Simulation summary

compound	symmetry	theory	result
CdCeTlBr6	P-31c, trigonal	r2SCAN+U	mean Bader charge (Tl) 0.75 e; mean Bader charge (Ce) 2.01 e; mean Bader charge (Cd) 1.11 e; mean Bader charge (Br) -0.64 e
Zn5Ru	Immm, orthorhombic	r2SCAN	mean Bader charge (Ru) -0.60 e; mean Bader charge (Zn) 0.12 e
In5Co2Sc4	P2/m, monoclinic	r2SCAN	mean Bader charge (Sc) 1.44 e; mean Bader charge (Co) -1.28 e; mean Bader charge (In) -0.64 e
Ni6Sb2P	P-62m, hexagonal	r2SCAN	mean Bader charge (Ni) 0.06 e; mean Bader charge (Sb) 0.04 e; mean Bader charge (P) -0.41 e
Pd13Sb2	P-1, triclinic	r2SCAN	mean Bader charge (Pd) -0.11 e; mean Bader charge (Sb) 0.72 e
Ga3Zn4MgCa2	P-4m2, tetragonal	r2SCAN	mean Bader charge (Ca) 1.39 e; mean Bader charge (Mg) 1.45 e; mean Bader charge (Zn) -0.58 e; mean Bader charge (Ga) -0.64 e
GdKTe2O8	Cmcm, orthorhombic	r2SCAN	mean Bader charge (K) 0.87 e; mean Bader charge (Gd) 2.27 e; mean Bader charge (Te) 3.42 e; mean Bader charge (O) -1.25 e
GaCuTiGe	P4/nmm, tetragonal	r2SCAN	mean Bader charge (Ti) 1.31 e; mean Bader charge (Cu) -0.22 e; mean Bader charge (Ga) -0.33 e; mean Bader charge (Ge) -0.76 e
AgBO2	C2/c	r2SCAN+rVV10	mean Bader charge (Ag) 0.65 e; mean Bader charge (B) 2.42 e; mean Bader charge (O) -1.53 e
TiCe3K3Se8	R-3m, rhombohedral	r2SCAN+rVV10	mean Bader charge (K) 0.81 e; mean Bader charge (Ce) 1.80 e; mean Bader charge (Ti) 1.80 e; mean Bader charge (Se) -1.20 e
GaZr10Sb6	P-31m, trigonal	r2SCAN	mean Bader charge (Zr) 1.13 e; mean Bader charge (Ga) -1.46 e; mean Bader charge (Sb) -1.64 e
InNiLa	P-62m, hexagonal	r2SCAN	mean Bader charge (La) 1.30 e; mean Bader charge (Ni) -0.95 e; mean Bader charge (In) -0.35 e
Sc6Si2PSe3	C2/m, monoclinic	r2SCAN	mean Bader charge (Sc) 1.64 e; mean Bader charge (Si) -1.88 e; mean Bader charge (P) -1.85 e; mean Bader charge (Se) -1.40 e
Rh3In2Se2	R-3m	r2SCAN	mean Bader charge (Rh) -0.28 e; mean Bader charge (In) 0.83 e; mean Bader charge (Se) -0.41 e
Cs2Pa3PuO12	R-3m	r2SCAN	mean Bader charge (Cs) 0.93 e; mean Bader charge (Pa) 3.00 e; mean Bader charge (Pu) 2.79 e; mean Bader charge (O) -1.14 e
Al12Ru4Y3	P6_3/mmc, hexagonal	r2SCAN	mean Bader charge (Y) 1.54 e; mean Bader charge (Ru) -4.56 e; mean Bader charge (Al) 1.14 e
Li13Si4	Pbam, orthorhombic	r2SCAN	mean Bader charge (Li) 0.84 e; mean Bader charge (Si) -2.74 e
NbTiBi3O9	P2_1, monoclinic	r2SCAN	mean Bader charge (Bi) 2.00 e; mean Bader charge (Ti) 2.32 e; mean Bader charge (Nb) 2.83 e; mean Bader charge (O) -1.24 e
SnAu2Ca	P6_3/mmc, hexagonal	r2SCAN	mean Bader charge (Ca) 1.45 e; mean Bader charge (Au) -0.89 e; mean Bader charge (Sn) 0.33 e
Cs4RbCa3Br12	Im-3m	r2SCAN+rVV10	mean Bader charge (Cs) 0.89 e; mean Bader charge (Rb) 0.80 e; mean Bader charge (Ca) 1.55 e; mean Bader charge (Br) -0.75 e
InPt5Ba12	C2/m, monoclinic	r2SCAN+rVV10	mean Bader charge (Ba) 0.87 e; mean Bader charge (Pt) -1.75 e; mean Bader charge (In) -1.72 e
MgIn2Sn	P4/mmm	r2SCAN	mean Bader charge (Mg) 1.45 e; mean Bader charge (In) -0.29 e; mean Bader charge (Sn) -0.88 e
AuPd6Sc	P4/mmm, tetragonal	r2SCAN	mean Bader charge (Sc) 1.67 e; mean Bader charge (Pd) -0.25 e; mean Bader charge (Au) -0.19 e
LiTlI4O12	P-1, triclinic	r2SCAN+rVV10	mean Bader charge (Li) 0.92 e; mean Bader charge (Tl) 1.76 e; mean Bader charge (I) 2.72 e; mean Bader charge (O) -1.13 e